Computed values

compound & space group & theory & bulk modulus B [GPa] \\
\hline
BaIrIn6 & P4/mmm & r²SCAN & 61 \\
Pd$_{5}$Sn & C2/m & r²SCAN & 174 \\
BaIrSb2 & Cmcm & r2SCAN+rVV10 & 75 \\
SmOCl & P4/nmm & r²SCAN & 86 \\
W3Ni3C & Fd-3m & r²SCAN & 308 \\
HfZrAs$_{2}$ & P$\bar{6}$m2 & r²SCAN & 130 \\
Nd$_{3}$Zn$_{11}$ & Immm & r²SCAN & 78 \\
MgV$_{4}$Ru$_{5}$ & P4/mmm & r²SCAN & 212 \\
CaAgZnGe2 & I-4m2 & r²SCAN & 71 \\
Ti$_{3}$Mn$_{2}$In & P4/mmm & r²SCAN & 153 \\
BaAg$_{5}$ & P6/mmm & r²SCAN & 62 \\
HfTiNbPd & P4mm & r²SCAN & 149 \\